Computed values

clean amorphous InGaZnO4, surface Zn atom (bonded to H and 3 O; 1.7 Å below the adsorbate-free surface's top heavy atom) beside intact adsorbed SiHMe3, adsorbed at a surface density of 0.86 × 10¹⁴ per cm² by HSE06 ΔSCF on r²SCAN+rVV10 geometries (remark: its lab check passed, but had no case like this; one small patch, and a learned potential made the glass; at best metastable, as a reacted form is lower) → XPS chemical shift of Zn 2p3/2 from the substrate component 0.51 eV
hydroxylated wurtzite ZnO(0001) (5.6 bridging OH/nm²), surface Zn atom (bonded to 4 O; 1.2 Å below the adsorbate-free surface's top heavy atom; one of 3 alike) beside the adsorbed product of the step O-H* + InMe3 → O-InMe2* + CH4, adsorbed at a surface density of 0.92 × 10¹⁴ per cm² by r²SCAN ΔSCF on r²SCAN+rVV10 geometries (remark: its lab check passed, but had no case like this; the slab has an unscreened polarization field; the slab's own field lowers the top's lines by roughly 0.2 eV against the substrate's; the product may have lower forms) → XPS chemical shift of Zn 2p3/2 from the substrate component 0.59 eV, initial-state term of ΔE_B(Zn 2p3/2) relative to the substrate line 0.37 eV